Q: What does RPBE//r²SCAN+rVV10 give for the reaction Hf* + 4 F* + 3 Ga(NMe2)3(g) → Hf vacancy + HfF(NMe2)3(g) + 3 GaF(NMe2)2(g) at a top Hf atom (originally bonded to 6 F) on HfOF$_{2}$ in the amorphous phase (surface area of 1.39 nm² per cell) (remark: r2SCAN+rVV10 missed its lab check on which materials etch; one site of one small amorphous model)?
A: The overall reaction energy per removed atom is 1.79 eV.

Task: estimate the r²SCAN ΔSCF on r²SCAN+rVV10 geometries result for a Cl atom (in ClMoO2; bonded to Mo) of reacted MoO2Cl2 (split into ClHMoO3 (with OH from the slab, with no bond to the surface) and Cl (on Zn)) on hydroxylated wurtzite ZnO(10$\bar{1}$0) (OH_t 3.0 nm⁻², OH_br 3.0 nm⁻², H$_{2}$O 3.0 nm⁻²) (θ = 0.75 nm⁻²) (remark: not checked against measurements; other products may be lower).
Answer: Cl 2p3/2 binding energy minus that of Cl bonded to Mo in gaseous MoO$_{2}$Cl$_{2}$ -2.06 eV, initial-state component of the Cl 2p3/2 binding energy shift with respect to Cl bound to Mo in gaseous MoO$_{2}$Cl$_{2}$ -1.11 eV and final-state contribution to the Cl 2p3/2 core-level shift relative to Cl bonded to Mo in gas-phase MoO$_{2}$Cl$_{2}$ -0.95 eV